Computed values

Crystal	Symmetry	Case	observed	Method	Result
Mn3NF12	Im-3m	-	-	PBE+U	net spin moment 0.75 μ_B/atom
germanium disulfide	P42/nmc	-	GeS2 (amorphous): optical gap 3.2 eV (298 K, approximate)	B3LYP	calculated energy gap 2.51 eV
HfTi3Si4	Pm	Pm order with 30% unlike pairs	-	PET-OMAD-S (machine-learned potential)	cell volume per atom 15.1 Å³ per atom
ordered W0.5Mo0.5O3	P21/m	under biaxial strain of +2% in the (001) plane	-	GGA-PBE	maximum distance from Mo to its first-shell neighbors 1.919 Å; (001) out-of-plane strain -1.621 %
La4Y2O9	C2/m	under an applied pressure of 15 GPa	-	MACE-MPA-0 (machine-learned potential)	cell volume per atom 14.1 Å³ per atom
SnGe5	C2/m	-	-	GGA-PBE	smallest first-neighbour distance of tin 2.645 Å; maximum distance from Sn to its first-shell neighbors 2.681 Å
VSnS4	P-3m1	-	-	DFT-LDA	maximum site-projected spin moment 0.970 μB
ordered InP0.25Sb0.75	Pmm2	-	-	r2SCAN meta-GGA	formation energy -0.25 eV atom⁻¹
ordered Cd0.8Zn0.2Se	I-4m2	+0.8% uniaxial strain parallel to [001]	-	HSEsol	calculated energy gap 1.45 eV
Na2MnZnAs2	P-4m2	-	-	GGA-PBE	theoretical density 4.256 g/cm^3; average distance from each atom to its closest neighbor 2.748 Å; length of lattice vector a 4.162 Å; c-axis length 7.121 Å; ⟨dNN⟩ (As site, 4-fold coordination) 2.583 Å
W2MoReSe8	P3m1	at 4 GPa	-	PBE+D3(BJ)	length of lattice vector a 3.225 Å; c-axis length 24.58 Å; theoretical density 9.613 g/cm^3; average distance from each atom to its closest neighbor 2.515 Å
GdRhIn4	Pmma	-	-	PBE+U	maximum site-projected spin moment 6.970 μB
Zr4Ti2NbMoSi8	Cm	-	-	PET-OMat-S (machine-learned potential)	cell volume per atom 16.3 Å³ per atom
Ba2ZrTaO6	P4/mmm	-	-	r2SCAN meta-GGA	length of lattice vector a 5.872 Å; c-axis length 4.150 Å; theoretical density 7.459 g/cm^3; average distance from each atom to its closest neighbor 2.220 Å
ordered GaP0.5As0.5	P3m1	under biaxial strain of -3% in the (10-10) plane	-	PBE+D3	strain-induced change in total energy 20.73 meV atom⁻¹; avg. in-plane stress (+ = tension) -5.174 GPa
hafnium ditelluride	P-3m1	under an applied pressure of 4 GPa	-	PBE+D3(BJ)	(ρλ)_ab 18.13 10⁻¹⁶ Ω m²; ρ0λ along c 56.48 10⁻¹⁶ Ω m²
LuAP	P63/mmc	under biaxial strain of -1% in the (10-10) plane	-	HSE06@PBE	calculated Eg^dir 5.905 eV
Y2NBr3	Ibam	under an applied pressure of 1.5 GPa	-	rSCAN	calculated energy gap 3.38 eV
NaLaZr2O6	Fm-3m	-	-	r2SCAN meta-GGA	total energy with respect to the P4/mmm structure 92.97 meV atom⁻¹
TaVN2	P-6	-	-	PET-OMAD-S (machine-learned potential)	formation energy -1.26 eV atom⁻¹
ordered Mg0.5Zn0.5O	R-3m	+3% uniaxial strain parallel to [0001]	-	optB88-vdW	cell volume per atom 10.0 Å³ per atom
MnCd3	P4/mmm	-	-	BLYP	calculated energy gap 0.00 eV
yttrium niobate	Cmmm	-	-	GGA-PBEsol	formation energy -3.11 eV atom⁻¹
Nb2SSe3	P3m1	-	-	DFT-LDA	DOS near EF (about ±0.2 eV) 0.914 states/eV per atom